Computed values

Within r2SCAN+rVV10, Rb₂SnSb [No. 57] is found to have a Fermi-level DOS projected onto Sn 5s orbitals (per eV per Sn atom) of 0.028, a Fermi-level DOS projected onto Sn 5p orbitals (per eV per Sn atom) of 0.27, a Fermi-level DOS projected onto Sb 5s orbitals (per eV per Sb atom) of 0.003 and a Fermi-level DOS projected onto Sb 5p orbitals (per eV per Sb atom) of 0.092.
CuMn₅Te₈ [No. 216] was studied in r2SCAN+rVV10, where its DOS at EF with SOC equals 0.37 per eV per atom.
Within HSE, BaSrPtGe [No. 160] is found to have a calculated band gap of 0.00 eV.
Within HSE, NaTbSiS₄ [No. 11] (remark: 4f levels left out) is found to have a calculated band gap of 3.34 eV.
TiNi12Al3 [P4/mmm] was studied in r²SCAN, where its magnetic moment per atom equals 0.16 μB/atom.
Li₆OsN₄ [No. 137] was studied in HSE, where its calculated band gap equals 1.24 eV.
Within r²SCAN, ZrMnSb₂ [No. 164] (remark: metallic, and in good metals electrons carry most of the heat) is found to have a bulk modulus divided by modulus of rigidity of 1.55, a longitudinal sound velocity vL of 4.32 km s⁻¹, a shear wave velocity of 2.55 km s⁻¹, a Debye-averaged speed of sound of 2.82 km s⁻¹, a TD of 293 K and a κL,min of 0.64 W/(m K).
EuNiGe [No. 14] was studied in r²SCAN, where its magnetic moment per atom equals 2.31 μB/atom.
YZr₈ [No. 139] was studied in r²SCAN, where its reflectance (λ = 450 nm) equals 52 %, its reflectance (λ = 550 nm) equals 53 %, its reflectance (λ = 633 nm) equals 59 % and its reflectance (λ = 650 nm) equals 60 %.
K8Sb2Te [Immm] was studied in r2SCAN+rVV10, where its principal EFG component Vzz at the Sb site equals -5.55 ×10²¹ V/m², its Sb quadrupolar asymmetry parameter ηQ equals 0.11, its Sb quadrupolar coupling constant CQ (absolute value) equals 72.8 MHz, its highest nuclear quadrupole resonance frequency of antimony equals 21.8 MHz, its principal EFG component Vzz at the Te site equals 8.97 ×10²¹ V/m² and its Te quadrupolar asymmetry parameter ηQ equals 0.28.
Within r²SCAN, FeMo₆Se₈ [No. 1] is found to have a calculated smallest direct band-gap energy Eg,dir of 0.19 eV.
Within r²SCAN, RhCu₂Sn₄ [No. 166] is found to have an unscreened plasma energy of the conduction electrons of 6.43 eV, a minimum unscreened plasma energy over polarizations of 5.45 eV, a lowest plasmon energy of 14.61 eV, a LSPR quality factor −ε′/ε″ (λ = 633 nm) of 0.28, an opaque-surface solar absorptance α_sol of 32 % and a luminous transmittance of a 10 nm thick film of 17 %.